First-principles data

[DFT (r2SCAN)] indium monoselenide (InSe) in No. 139: absorption cross section per unit volume of a small sphere in water from 400 to 700 nm = 6.3 μm²/μm³, absorption cross section per unit volume of a small sphere in water from 700 to 1350 nm = 0.52 μm²/μm³
[DFT (r2SCAN)] Sc2GeAs in Cmcm: absorption cross section per unit volume of a small sphere in water from 400 to 700 nm = 12 μm²/μm³, absorption cross section per unit volume of a small sphere in water from 700 to 1350 nm = 5.7 μm²/μm³
[DFT (r2SCAN)] Rh3NbZr4 in No. 123: absorption cross section per unit volume of a small sphere in water from 400 to 700 nm = 16 μm²/μm³, absorption cross section per unit volume of a small sphere in water from 700 to 1350 nm = 4.1 μm²/μm³
[DFT (r2SCAN)] TiPdCuAu in I-4m2: absorption cross section per unit volume of a small sphere in water from 400 to 700 nm = 10 μm²/μm³, absorption cross section per unit volume of a small sphere in water from 700 to 1350 nm = 4.2 μm²/μm³
[DFT (r2SCAN)] NbLi2O3 in No. 71: absorption cross section per unit volume of a small sphere in water from 400 to 700 nm = 18 μm²/μm³, absorption cross section per unit volume of a small sphere in water from 700 to 1350 nm = 13 μm²/μm³
[DFT (r2SCAN)] AlZnTi4O2 in No. 187: absorption cross section per unit volume of a small sphere in water from 400 to 700 nm = 18 μm²/μm³, absorption cross section per unit volume of a small sphere in water from 700 to 1350 nm = 4.6 μm²/μm³
[DFT (r2SCAN)] In5AuBa2 in No. 63: absorption cross section per unit volume of a small sphere in water from 400 to 700 nm = 15 μm²/μm³, absorption cross section per unit volume of a small sphere in water from 700 to 1350 nm = 4.8 μm²/μm³
[DFT (r2SCAN)] CeRuSi in P4/nmm: absorption cross section per unit volume of a small sphere in water from 400 to 700 nm = 14 μm²/μm³, absorption cross section per unit volume of a small sphere in water from 700 to 1350 nm = 5.7 μm²/μm³